Computed values

At the RPBE//r2SCAN+rVV10 level, the removal of one surface atom as GaCl3(g) on InGaZnO₄ (amorphous, initially bare) after HCl adsorption to a surface coverage of 6.0 per square nanometer (periodic surface cell, 1.16 nm² in area) (remark: not checked against measurements; a rebuilt layer, which a real surface needn't reach; an upper bound; one patch of a glass that a learned potential made) shows a removal energy (at the easiest site found, with any ligands taken from the surface) of 1.28 eV.

At the HSE06//r2SCAN+rVV10 level, the removal of one surface atom as Si(g) on initially bare 4H-SiC(112̄0) after adsorption of 3.7 S per nm² (periodic surface cell, 1.07 nm² in area) (remark: not checked against measurements; an upper bound) shows a removal energy (at the easiest site found, with any ligands taken from the surface) of 8.16 eV.

According to r2SCAN+rVV10, the removal of one surface atom as Pd(g) on bare Pd(111) following fluorine adsorption, 15.3 × 10¹⁴ cm⁻² F added (periodic surface cell, 0.79 nm² in area) (remark: not checked against measurements; a rebuilt layer, which a real surface needn't reach; an upper bound; its electronic state is in doubt; r2SCAN+rVV10's magnetism here may be an artefact) has a removal energy (at the easiest site found, with any ligands taken from the surface) of 4.69 eV.

At the r2SCAN+rVV10 level, the removal of one surface atom as Ag(g) on bare Ag(111) following fluorine adsorption, 6.9 × 10¹⁴ cm⁻² F added (periodic surface cell, 0.86 nm² in area) (remark: not checked against measurements; an upper bound) shows a removal energy (at the easiest site found, with any ligands taken from the surface) of 3.44 eV.

According to RPBE//r2SCAN+rVV10, the removal of one surface atom as WF(g) on bare W(100) following fluorine adsorption, 10.0 × 10¹⁴ cm⁻² F added (periodic surface cell, 0.80 nm² in area) (remark: not checked against measurements; an upper bound; r2SCAN+rVV10's magnetism here may be an artefact) has a removal energy (at the easiest site found, with any ligands taken from the surface) of 7.43 eV.

According to rev-vdW-DF2//r2SCAN+rVV10, the removal of one surface atom as WO2Cl2(g) on initially bare WO₃(001) (monoclinic phase), 2.8 O/nm² exchanged, 2 Cl in for every O out (periodic surface cell, 1.08 nm² in area) (remark: not checked against measurements; an upper bound) has a removal energy (at the easiest site found, with any ligands taken from the surface) of 3.00 eV.

At the rev-vdW-DF2//r2SCAN+rVV10 level, the removal of one surface atom as Nb(g) on bare NbN(100) (0.78 nm² cell) (remark: not checked against measurements; an upper bound) shows a removal energy (at the easiest site found, with any ligands taken from the surface) of 9.38 eV.

According to r2SCAN+rVV10, the removal of one surface atom as TiF4(g) on F-covered (15.3 per nm²) rearranged C54-TiSi₂(001), starting from the bare surface (periodic surface cell, 1.57 nm² in area) (remark: not checked against measurements; a rebuilt layer, which a real surface needn't reach; an upper bound) has a removal energy (at the easiest site found, with any ligands taken from the surface) of 4.47 eV.

According to RPBE//r2SCAN+rVV10, the removal of one surface atom as IrO2(g) on bare Ir(111) following oxygen adsorption, 3.9 × 10¹⁴ cm⁻² O added (periodic surface cell, 0.76 nm² in area) (remark: not checked against measurements; an upper bound) has a removal energy (at the easiest site found, with any ligands taken from the surface) of 5.08 eV.

According to r2SCAN+rVV10, the removal of one surface atom as GeBr4(g) on Ge(111) with top-site H termination (one H per top Ge atom) and 4.8 Br per nm² substituted for H (periodic surface cell, 1.25 nm² in area) (remark: not checked against measurements; an upper bound) has a removal energy (at the easiest site found, with any ligands taken from the surface) of 5.76 eV.

According to rev-vdW-DF2//r2SCAN+rVV10, the removal of one surface atom as H2O(g) on initially bare Cu2O(111), after adsorbing 14.5 HCl per nm² (1.24 nm² cell) (remark: not checked against measurements; a rebuilt layer, which a real surface needn't reach; an upper bound) has a removal energy (at the easiest site found, with any ligands taken from the surface) of 0.80 eV.

According to r2SCAN+rVV10, the removal of one surface atom as TiF4(g) on fluorinated TiO₂ anatase (101) carrying 5.2 atop and 5.2 bridging F per square nanometre, after each of 3.4 O per square nanometre was replaced by 2 F (periodic surface cell, 1.16 nm² in area) (remark: not checked against measurements; a rebuilt layer, which a real surface needn't reach; an upper bound) has a removal energy (at the easiest site found, with any ligands taken from the surface) of 1.85 eV.

According to rev-vdW-DF2//r2SCAN+rVV10, the removal of one surface atom as SiF2(g) on OH-terminated Si(111) face (OH:Si = 1:1 in the top layer) after 5.2 OH per nm² are replaced by F (periodic surface cell, 1.15 nm² in area) (remark: not checked against measurements; an upper bound) has a removal energy (at the easiest site found, with any ligands taken from the surface) of 4.56 eV.

According to rev-vdW-DF2//r2SCAN+rVV10, the removal of one surface atom as H2O(g) on rearranged form of fluorinated α-Al2O3(1-102), with terminal F and bridging F, after adsorbing 6.6 HF per nm² (1.22 nm² cell) (remark: not checked against measurements; a rebuilt layer, which a real surface needn't reach; an upper bound) has a removal energy (at the easiest site found, with any ligands taken from the surface) of 1.90 eV.

At the rev-vdW-DF2//r2SCAN+rVV10 level, the removal of one surface atom as AlO(g) on bare RuAl(110) following oxygen adsorption, 12.0 × 10¹⁴ cm⁻² O added (periodic surface cell, 1.00 nm² in area) (remark: not checked against measurements; a rebuilt layer, which a real surface needn't reach; an upper bound; r2SCAN+rVV10's magnetism here may be an artefact) shows a removal energy (at the easiest site found, with any ligands taken from the surface) of 6.26 eV.

At the RPBE//r2SCAN+rVV10 level, the removal of one surface atom as GaBr3(g) on GaN(0001), with NH2 on three in four of the top Ga atoms and NH3 on the rest, after replacing 2.9 NH2 per nm² by Br (1.05 nm² cell) (remark: not checked against measurements; a rebuilt layer, which a real surface needn't reach; an upper bound; the polar slab has an unscreened field) shows a removal energy (at the easiest site found, with any ligands taken from the surface) of 3.47 eV.

According to RPBE//r2SCAN+rVV10, the removal of one surface atom as TaCl5(g) on initially bare Ta(110), after adsorbing 13.0 Cl per nm² (0.92 nm² cell) (remark: not checked against measurements; an upper bound) has a removal energy (at the easiest site found, with any ligands taken from the surface) of -2.20 eV.

According to RPBE//r2SCAN+rVV10, the removal of one surface atom as AuCl3(g) on bare Au(100) following chlorine adsorption, 17.8 × 10¹⁴ cm⁻² Cl added (periodic surface cell, 1.34 nm² in area) (remark: not checked against measurements; a lower structure may exist; a rebuilt layer, which a real surface needn't reach; an upper bound) has a removal energy (at the easiest site found, with any ligands taken from the surface) of 0.26 eV.

According to r2SCAN+rVV10, the removal of one surface atom as H2O(g) on (010) surface of α-MoO₃ with 1.5 HCl per nm² adsorbed on the clean surface (periodic surface cell, 1.29 nm² in area) (remark: not checked against measurements; an upper bound; the slab may be too thin) has a removal energy (at the easiest site found, with any ligands taken from the surface) of 1.05 eV.

At the r2SCAN+rVV10 level, the removal of one surface atom as AlBr3(g) on (0001) surface of AlN, three quarters of its topmost aluminum atoms capped by OH and the remainder by H₂O, after exchanging 9.0 OH per square nanometer for bromine (periodic surface cell, 1.00 nm² in area) (remark: not checked against measurements; a rebuilt layer, which a real surface needn't reach; an upper bound; the polar slab has an unscreened field; the starting surface has a lower form) shows a removal energy (at the easiest site found, with any ligands taken from the surface) of 3.12 eV.

According to rev-vdW-DF2//r2SCAN+rVV10, the removal of one surface atom as GaH(g) on initially bare GaAs(110), after adsorbing 3.0 H per nm² (1.35 nm² cell) (remark: not checked against measurements; an upper bound) has a removal energy (at the easiest site found, with any ligands taken from the surface) of 3.27 eV.

According to r2SCAN+rVV10, the removal of one surface atom as H2O(g) on reconstructed NH₂-bearing α-cristobalite SiO₂(101) carrying 2.5 adsorbed HCl per nm² (periodic surface cell, 1.63 nm² in area) (remark: not checked against measurements; an upper bound; the surface is metastable, as it has a lower form) has a removal energy (at the easiest site found, with any ligands taken from the surface) of 2.76 eV.

According to HSE06//r2SCAN+rVV10, the removal of one surface atom as GeH2(g) on Si₀.₅Ge₀.₅(100)-(2×1), each dimer atom carrying one H, after 2.4 HCl per nm² have adsorbed (periodic surface cell, 1.23 nm² in area) (remark: not checked against measurements; a rebuilt layer, which a real surface needn't reach; an upper bound; one random arrangement of the alloy) has a removal energy (at the easiest site found, with any ligands taken from the surface) of 2.82 eV.

At the RPBE//r2SCAN+rVV10 level, the removal of one surface atom as TiF4(g) on tetragonal SrTiO₃(001) with a SrO top layer, originally bare, after O-to-F substitution of 7.4 O per nm² at 2 F per replaced O (periodic surface cell, 1.21 nm² in area) (remark: not checked against measurements; a rebuilt layer, which a real surface needn't reach; an upper bound) shows a removal energy (at the easiest site found, with any ligands taken from the surface) of 3.61 eV.